Simulation summary

Q: What does WC give for Mg2SO (space group Cmmm, #65) (remark: doubtful: it includes the strain energy of another functional's geometry)?
A: The mixing energy relative to MgS and MgO in the P42/mnm structure is 63.08 meV atom⁻¹.